Y-doped t-ZrO2 (P42/nmc, 12.5% cation substitution, 3.12% of O sites vacant for charge compensation, dopants filling successive cation planes normal to the polar-phase c axis) (stress-free, Zr28Y4O62 cell) was studied in HSE06 on r2SCAN+rVV10 geometries (remark: the same calculation in r2SCAN+rVV10 missed its lab check; the polar phase is strongly distorted), where its ΔE vs. Pca2_1 equals -28.9 meV per formula unit.